First-principles data

According to r2SCAN with semicore states, an O atom (bonded to 4 In at 2.11 to 2.34 Å) in amorphous In2O3 (defect-free, quenched sample 6) (remark: such values missed their lab check; a learned potential made the glass) has a C_Q (e²qQ/h) of ¹⁷O of 4.42 MHz.
According to HSE06 on r2SCAN geometries, an O atom (bonded to 3 Ga; 2.99 Å from the defect) at an O vacancy holding one H (charge +1; as H on metal; the missing O was bonded to 2 Ga and 1 Zn; nearest metals Ga at 1.7 Å, Zn at 3.0 Å, Ga at 3.0 Å, Ga at 3.2 Å and Ga at 3.5 Å) in amorphous Ga-Zn oxide (Ga:Zn = 2:1) (remark: such values missed their lab check; a learned potential made the glass; includes a lasting rearrangement of the glass) has a C_Q (e²qQ/h) of ¹⁷O of 4.28 MHz.
At the HSE06 on r2SCAN geometries level, an O atom (bonded to 1 In and 2 Ga; 2.45 Å from the defect) at an O vacancy with one H 3.4 Å away (charge -1; as H on metal; the missing O was bonded to 3 In and 1 Ga; the metals nearest to the vacant site are Ga at 1.5 Å, Zn at 1.9 Å, Ga at 2.2 Å, Zn at 3.2 Å and Ga at 3.3 Å) in amorphous InGaZnO4 (remark: such values missed their lab check; a learned potential made the glass; metals trap two of the electrons, and in HSE06 such forms are almost never as stable as charge +1) shows a C_Q (e²qQ/h) of ¹⁷O of 6.52 MHz.
According to r2SCAN, an O atom (bonded to 2 In, 1 Ga and 1 Zn; 2.69 Å from the defect) at an O vacancy holding one H (charge -1; as H on metal; the missing O was bonded to 1 In, 1 Ga and 1 Zn; nearest metals In at 1.8 Å, Zn at 2.1 Å, Ga at 2.3 Å, In at 3.2 Å and In at 3.3 Å) in In-Ga-Zn oxide (amorphous, 2:3:1 metal atomic ratio) (remark: such values missed their lab check; a learned potential made the glass; it may ionize in a larger cell; metals trap two of the electrons, and in HSE06 such forms are almost never as stable as charge +1; includes a lasting rearrangement of the glass) has a C_Q (e²qQ/h) of ¹⁷O of -2.50 MHz and an asymmetry parameter of the nuclear quadrupole interaction of 0.21.
According to LAK on r2SCAN geometries, an O atom (bonded to 3 In and 1 Zn at 2.04 to 2.21 Å) in amorphous indium zinc oxide with an atomic In:Zn ratio of 2:1 (quenched, defect-free, sample ID 5) (remark: such values missed their lab check; a learned potential made the glass) has a C_Q (e²qQ/h) of ¹⁷O of 1.28 MHz.
According to r2SCAN, an O atom (bonded to 3 Ga; 2.74 Å from the defect) at an O vacancy holding one H (charge -1; as H on metal; the missing O was bonded to 3 Ga; nearest metals Ga at 1.6 Å, Ga at 2.1 Å, Ga at 2.9 Å, In at 3.1 Å and In at 3.4 Å) in amorphous indium gallium oxide with an atomic In:Ga ratio of 1:2 (remark: such values missed their lab check; a learned potential made the glass; metals trap two of the electrons, and in HSE06 such forms are almost never as stable as charge +1; includes a lasting rearrangement of the glass) has a C_Q (e²qQ/h) of ¹⁷O of 6.73 MHz and an asymmetry parameter of the nuclear quadrupole interaction of 0.16.
At the HSE06 on r2SCAN geometries level, an O atom (bonded to 3 In; 3.18 Å from the defect) at interstitial H (charge +1; as a hydroxyl; nearest metals In at 2.5 Å, In at 2.6 Å, In at 2.7 Å, In at 2.8 Å and In at 3.2 Å) in amorphous indium zinc oxide with an atomic In:Zn ratio of 5:1 (remark: such values missed their lab check; a learned potential made the glass) shows a C_Q (e²qQ/h) of ¹⁷O of 5.26 MHz.
According to LAK on r2SCAN geometries, an O atom (bonded to 3 In; 2.94 Å from the defect) at an O vacancy with one H 3.4 Å away (charge -1; as H on metal; the missing O was bonded to 1 In, 1 Ga and 2 Zn; the metals nearest to the vacant site are In at 1.4 Å, In at 2.1 Å, In at 2.1 Å, Zn at 3.0 Å and Ga at 3.4 Å) in In-Ga-Zn oxide (amorphous, 4:2:3 metal atomic ratio) (remark: such values missed their lab check; a learned potential made the glass; metals trap two of the electrons, and in HSE06 such forms are almost never as stable as charge +1) has a C_Q (e²qQ/h) of ¹⁷O of 4.06 MHz.
According to r2SCAN with semicore states, an O atom (bonded to 1 In and 2 Ga at 1.83 to 2.10 Å) in In-Ga-Zn oxide (amorphous, 3:2:1 metal atomic ratio) (quenched, defect-free, sample ID 4) (remark: such values missed their lab check; a learned potential made the glass) has a C_Q (e²qQ/h) of ¹⁷O of 4.81 MHz.
According to LAK on r2SCAN geometries, an O atom (neighbours In at 2.07 Å (which has 4 O), In at 2.16 Å (5 O), In at 2.20 Å (5 O), In at 2.30 Å (4 O); 2.46 Å from the defect) at an O vacancy holding two H (charge 0; as two H on metals; the missing O was bonded to 3 In; nearest metals In at 1.9 Å, In at 2.1 Å, In at 2.3 Å, In at 3.1 Å and Ga at 3.4 Å) in In-Ga-Zn oxide (amorphous, 2:1:1 metal atomic ratio) (remark: such values missed their lab check; a learned potential made the glass) has a C_Q (e²qQ/h) of ¹⁷O of -1.51 MHz and an asymmetry parameter of the nuclear quadrupole interaction of 0.86.
According to HSE06 on r2SCAN geometries, an O atom (bonded to 3 Ga; 3.21 Å from the defect) at interstitial H (charge +1; as a hydroxyl; nearest metals Ga at 2.5 Å, Ga at 2.5 Å, Ga at 2.7 Å, Ga at 2.9 Å and Ga at 3.1 Å) in amorphous Ga2O3 (remark: such values missed their lab check; a learned potential made the glass) has a C_Q (e²qQ/h) of ¹⁷O of 6.53 MHz.
At the LAK on r2SCAN geometries level, an O atom (bonded to 4 In; 2.95 Å from the defect) at an O vacancy with one H 2.5 Å away (charge -1; as H on metal; the missing O was bonded to 2 In and 1 Ga; the metals nearest to the vacant site are In at 1.4 Å, Ga at 1.6 Å, In at 2.2 Å, In at 3.2 Å and In at 3.5 Å) in In-Ga-Zn oxide (amorphous, 10:1:1 metal atomic ratio) (remark: such values missed their lab check; a learned potential made the glass; metals trap two of the electrons, and in HSE06 such forms are almost never as stable as charge +1) shows a C_Q (e²qQ/h) of ¹⁷O of -1.95 MHz.
At the LAK on r2SCAN geometries level, an O atom (bonded to 3 In and 1 Ga; 3.48 Å from the defect) at interstitial H (charge -1; as H on metal; nearest metals In at 1.8 Å, In at 1.9 Å, In at 2.9 Å, In at 3.2 Å and In at 3.3 Å) in amorphous indium gallium oxide with an atomic In:Ga ratio of 3:1 (remark: such values missed their lab check; a learned potential made the glass; usually not the lowest form at this charge) shows a C_Q (e²qQ/h) of ¹⁷O of 1.49 MHz.
According to r2SCAN with semicore states, an O atom (bonded to 2 Ga at 1.78 to 1.80 Å) in amorphous indium gallium oxide with an atomic In:Ga ratio of 1:5 (quenched, defect-free, sample ID 3) (remark: such values missed their lab check; a learned potential made the glass) has a C_Q (e²qQ/h) of ¹⁷O of 4.48 MHz.
At the HSE06 on r2SCAN geometries level, an O atom (bonded to 4 In; 3.71 Å from the defect) at interstitial H (charge -1; as a hydroxyl; nearest metals Ga at 2.3 Å, In at 2.4 Å, In at 2.5 Å, In at 2.7 Å and In at 2.8 Å) in amorphous In-Ga oxide (In:Ga = 2:1) (remark: such values missed their lab check; a learned potential made the glass; it may ionize in a larger cell; metals trap two of the electrons, and in HSE06 such forms are almost never as stable as charge +1) shows a C_Q (e²qQ/h) of ¹⁷O of 1.64 MHz.
At the LAK on r2SCAN geometries level, an O atom (bonded to 2 In and 1 Ga at 1.83 to 2.13 Å) in amorphous In-Ga-Zn oxide (In:Ga:Zn = 2:1:3) (defect-free, quenched sample 3) (remark: such values missed their lab check; a learned potential made the glass) shows a C_Q (e²qQ/h) of ¹⁷O of 5.12 MHz.